DFT results

pristine RuO₂(110), ordered monolayer of the carboxylic acid C7H6O2 (R-COOH → RCOO* + H*, R = phenyl, H* on a surface anion), surface density 5.1 molecules per nm², 2 in each cell
functional: r2SCAN+rVV10 on rev-vdW-DF2 geometries
remark: this kind of calculation missed its lab check; r2SCAN+rVV10's magnetism here may be an artefact; such changes were mostly too negative; not every molecule is bonded to the surface; protons moved, so the layer isn't quite the equation's product; without spin, though the layer may be magnetic
change in work function after coating (Δφ): -1.65 eV